With mTASK, we obtain for Sr2PdSe (space group R-3m) a CBM effective mass of 0.26 m0.
With LDA, we obtain for GaClBrI (space group P2$_1$/m, No. 11) a CBM effective mass of 0.42 m0.
With r²SCAN, we obtain for Li$_2$YLuS$_4$ (space group I-4m2, No. 119) a CBM effective mass of 0.38 m0.
With r²SCAN+D3(BJ)-ATM, we obtain for Al$_2$WO$_6$ (space group P-31m, No. 162) a CBM effective mass of 1.72 m0.
With optPBE-vdW, we obtain for ordered BeZn$_{0.5}$Cd$_{0.5}$Te$_2$ (space group Pm, No. 6) a CBM effective mass of 0.15 m0.
With GGA-PBEsol, we obtain for KIBr$_2$ (space group R-3m, No. 166) a CBM effective mass of 0.69 m0.
With MGGAC, we obtain for YCd$_2$BiO$_6$ (space group R3, No. 146) a CBM effective mass of 0.30 m0.
Calculations on NaIn3P2Te2 (space group P-4m2) with GAM (remark: doubtful: the gap is so narrow that the bands may be inverted) yield a CBM effective mass of 0.09 m0.
With optB88-vdW, we obtain for Sc2InAl2N5 (space group C2/m) a CBM effective mass of 0.57 m0.
With rev-vdW-DF2, we obtain for TiGeO$_4$ (space group I-4m2, No. 119) (remark: doubtful) a CBM effective mass of 1.02 m0.
Calculations on AgYTe2 (space group R3m) with HSE03 yield a CBM effective mass of 2.03 m0.
With GGA-PBEsol, we obtain for CoSnCl$_2$F$_4$ (space group P-1, No. 2) (remark: doubtful: the gap is so narrow that the bands may be inverted) a CBM effective mass of 9.01 m0.
With r²SCAN, we obtain for ordered Mg$_{0.5}$Hg$_{0.5}$SiAs$_2$ (space group I-4, No. 82) a CBM effective mass of 0.10 m0.
With GGA-PBEsol, we obtain for SrPb$_5$Te$_6$ (space group C2/m, No. 12) a CBM effective mass of 0.15 m0.
With r²SCAN, we obtain for LaBiInS$_4$Cl (space group Cm, No. 8) a CBM effective mass of 0.49 m0.
With AM05, we obtain for CsLi$_2$Sb (space group R-3m, No. 166) a CBM effective mass of 0.23 m0.
With r²SCAN, we obtain for ordered Mg$_{0.5}$Cd$_{0.5}$HOCl (space group P3m1, No. 156) a CBM effective mass of 0.42 m0.
Calculations on HgAl$_4$Sb$_4$S (space group R3m, No. 160) with LDA (remark: doubtful: the gap is so narrow that the bands may be inverted) yield a CBM effective mass of 0.07 m0.
Calculations on PbAs$_2$Te$_4$ (space group R-3m, No. 166) with optB88-vdW (remark: doubtful: the gap is so narrow that the bands may be inverted) yield a CBM effective mass of 0.09 m0.
With TASK, we obtain for Cs$_2$Al$_2$P$_2$S (space group C2/m, No. 12) a CBM effective mass of 0.41 m0.
Calculations on Ba3La4O9 (space group R3) with BEEF-vdW yield a CBM effective mass of 0.66 m0.
Calculations on ScGa4N5 (space group I4/m) with GGA-PBEsol yield a CBM effective mass of 0.29 m0.
With LDA, we obtain for YInO$_2$S (space group P4mm, No. 99) a CBM effective mass of 0.25 m0.
Calculations on LiHfPtGa (space group F-43m, No. 216) with GGA-PBEsol (remark: doubtful: two programs disagree under PBEsol) yield a CBM effective mass of 1.73 m0.
Calculations on Na$_2$SbO$_3$F (space group I4mm, No. 107) with PBEsol+D3 yield a CBM effective mass of 0.36 m0.
With HSE, we obtain for ordered InAs$_{0.2}$Sb$_{0.8}$ (space group I-4, No. 82) (remark: doubtful: the gap is so narrow that the bands may be inverted) a CBM effective mass of 0.02 m0.
Calculations on CuMn$_2$InS$_4$ (space group I-42m, No. 121) with GGA-PBEsol (remark: doubtful) yield a CBM effective mass of 0.99 m0.
Calculations on MgGa2SnAs4 (space group I-42m) with r²SCAN+D3(BJ) yield a CBM effective mass of 0.06 m0.
With r²SCAN, we obtain for SrCdSn$_2$O$_6$ (space group R3, No. 146) a CBM effective mass of 0.26 m0.
With LDA, we obtain for YTeI (space group P4/nmm, No. 129) a CBM effective mass of 0.46 m0.
Calculations on Sc2In2YN5 (space group R3m) with r²SCAN yield a CBM effective mass of 0.58 m0.
With rVV10, we obtain for Bi$_2$AsP$_5$S$_{12}$ (space group Pm, No. 6) a CBM effective mass of 0.41 m0.